Compound & Space group & System & Method & Remark & Result \\
\hline
amorphous SiO₂ with 4.1 OH/nm² & - & reaction O-H* + Ta(NMe2)5 → O-Ta(NMe2)4* + HNMe2 (Ta(NMe2)5 = pentakis(dimethylamido)tantalum) at a full inhibitor layer of bis(dimethylamino)dimethylsilane (bound by SiMe2(NMe2)2 + H* → SiC4H12N* + C2H7N; 2.1 per nm²), less one molecule per cell,, 1.45 nm² cell, gas at 10 Pa & transition-state theory on ωB97M-V//r2SCAN+rVV10 & not checked against measurements; one patch of a glass that a learned potential made; the reference layer relaxed to a lower form; the slab has a lower form; with estimated vibrations & Arrhenius activation energy of the reaction from the adsorbed state (250 °C) 0.41 eV; log10 of the rate constant of the reaction from the adsorbed state in s⁻¹ (250 °C) 10.4; log10 of the reverse rate constant in s⁻¹ (250 °C) 8.7; log10 of the reaction probability per collision (250 °C) -1.1 \\
5-layer stack of WSe2 in AbA CaC BcB CaC AcA stacking & - & sites lettered from the bottom, anions in capitals & rev-vdW-DF2 with spin-orbit coupling & not checked against measurements & conduction band minimum relative to the vacuum above (at 0.56 of the way from Γ to K) -4.139 eV; share of the conduction band minimum on layer 1 from the bottom 6 %; share of the conduction band minimum on layer 2 from the bottom 23 %; share of the conduction band minimum on layer 3 from the bottom 43 %; share of the conduction band minimum on layer 4 from the bottom 24 %; share of the conduction band minimum on layer 5 from the bottom 4 % \\
zirconium monosilicide & No. 63 & Si on Zr's site paired with one Zr vacancy & PBEsol & the same calculation in r2SCAN missed its lab check on diffusion in compounds; a lower path may exist & migration barrier (along c) 2.71 eV; activation energy of diffusion, formation plus migration (along c, stoichiometric crystal at 300 °C) 7.93 eV; migration barrier counted from the lowest metastable state on its path (along c) 2.63 eV \\
amorphous Al2O3 on amorphous SiO2 & - & O atom (bonded to 3 Al at 1.75 to 1.88 Å; 5.2 Å into the amorphous Al2O3 from the interface) in a stack & HSE06 ΔSCF & atoms' shifts narrowly missed their lab check; one small model of the interface & core-level O 1s binding-energy shift (relative to the mean line inside the amorphous Al2O3) 0.00 eV \\
clean W(110) & - & surface W atom (bonded to 10 W, and to C and Co of the adsorbate; level with the adsorbate-free surface's top heavy atom) beside the adsorbed product of the step CoCp(CO)2 → Co(C5H5)(CO)* + CO*, coverage 0.88 per nm² & r2SCAN+rVV10 & the product may have lower forms & shortest bond length W-W 2.65 Å; longest bond length W-W 3.24 Å; bond length W-C (to the adsorbate) 2.24 Å; bond length W-Co (to the adsorbate) 2.45 Å \\
Rh₅Si₃ & No. 55 & r2SCAN structure, axes c < a < b & LAK & - & mean Fermi velocity 3.09 ×10⁵ m/s \\
gas-phase dissociative electron attachment e⁻ + Nb(O)Me2 → Nb(O)Me + CH3⁻ & - & - & ωB97M-V//ωB97X-D3(BJ) & not checked against measurements & thermochemical threshold energy at 0 K 2.95 eV \\
a-InGaZnO (In:Ga:Zn = 3:1:2) & - & Ga atom (bonded to 4 O at 1.83 to 1.89 Å), defect-free, quenched sample 1 & LAK on r2SCAN geometries & such values missed their lab check; a learned potential made the glass & quadrupole coupling C_Q of ⁷¹Ga -15.3 MHz \\
clean tungsten (110) versus OH-terminated amorphous SiO₂ (4.1 OH/nm²) & - & initial uptake of trichloro(cyclopentadienyl)hafnium after the inhibitor acetylacetone (enol) (100 Pa; a layer with a one-molecule gap in each cell wherever it stays), precursor at 10 Pa & transition-state theory on optB88-vdW//r2SCAN+rVV10 (no better than guessing on published processes) & r2SCAN+rVV10 missed its lab check on sticking probabilities; first steps on ideal surfaces, not a film's selectivity; one patch of a glass that a learned potential made; the slab has a lower form; this approach missed its lab check on selectivity; uptake on SiO2 may be too low; uptake on W(110) may be too high & log10 of the uptake rate on W(110) over that on SiO2 (150 °C) 0.2; log10 of the uptake rate on W(110) over that on SiO2 (250 °C) 1.0 \\
reaction Zr(CH3NCH2)(N(CH3)2)3* → Zr(N(CH3)2)3* + CH3NCH2* on Si-terminated ZrSi2(021) (axes c < a < b) & - & - & harmonic transition-state theory on RPBE//rev-vdW-DF2 & - & log10 of the forward rate constant in s⁻¹ (200 °C) 1.5; log10 of the forward rate constant in s⁻¹ (300 °C) 3.6; log10 of the forward rate constant in s⁻¹ (400 °C) 5.2; log10 of the backward rate constant in s⁻¹ (300 °C, per site at unit coverages) 2.7 \\
Ti–Zn pair (neutral atoms, isolated) & - & lowest electronic state found, classical scattering by the repulsive part of the potential, by centre-of-mass energy & scalar-relativistic ωB97M-V & not checked against measurements & momentum-transfer cross section (at 100 eV) 3.45 Å²; momentum-transfer cross section (at 300 eV) 2.04 Å²; momentum-transfer cross section (at 1000 eV) 1.05 Å²; momentum-transfer cross section (at 3000 eV) 0.544 Å² \\
O-deficient site (V_O) with 2 H added, close to the a-HfO₂/a-InGaZn₄O₇ interface & - & 5.4 Å into the amorphous HfO2 from interface 1 & HSE06 & one site in one model; the defect moves or rebonds away from this site; a lower structure may be missing; the passivant doesn't stay bonded at the defect; not checked against measurements & passivation reaction energy (negative if exothermic) exchanging atoms with H2 molecules (Fermi level at mid-gap of amorphous InGaZn4O7) -3.33 eV \\
the reaction Ni(CH2CCH2)(Cp)* → Ni(Cp)* + CH2CCH2* on Ni-terminated δ-Ni2Si(100) (axes b < a < c) & - & - & rev-vdW-DF2 & - & Ni-C distance in the transition state (breaking bond) 2.18 Å; magnitude of the transition state's imaginary frequency (rigid slab) 120 cm-1; net Bader charge on the adsorbate in the transition state -0.88 e; zero-point correction to the forward barrier -0.01 eV \\
amorphous In-Ga-Zn oxide (In:Ga:Zn = 1:3:6) & - & O atom (bonded to 2 Ga and 2 Zn; 2.65 Å from the defect) at an O vacancy holding one H (charge -1; as H on metal; the missing O was bonded to 2 Ga and 1 Zn; nearest metals Ga at 1.8 Å, Zn at 2.0 Å, Ga at 2.4 Å, Zn at 2.5 Å and Zn at 3.1 Å) & r²SCAN & such values missed their lab check; a learned potential made the glass; it may ionize in a larger cell; metals trap two of the electrons, and in HSE06 such forms are almost never as stable as charge +1; the sign means little, as η is near 1 & quadrupole coupling C_Q of ¹⁷O -4.02 MHz; field-gradient asymmetry η 0.91 \\
InAl₇N₈ & No. 8 & Be at the In position, an ordered alloy & r2SCAN with HSE06 band edges + a polaron self-interaction correction & this method missed its lab check on levels & zero phonon line (electron capture at charge 0) 3.21 eV; relaxation energy (electron capture at charge 0) 1.07 eV; mean phonon energy (electron capture at charge 0) 63 meV; lower bound on the Huang Rhys factor (electron capture at charge 0) 16.9; classical barrier to nonradiative capture (electron capture at charge 0) 1.07 eV; emission width at 300 K (electron capture at charge 0) 0.67 eV \\
gaseous BHEt & - & name: ethylhydridoboron & CCSD(T)//ωB97X-D3(BJ) & not checked against measurements; a ground state's spin is unsure & adiabatic electron affinity 0.23 eV; anion vertical detachment energy 0.46 eV \\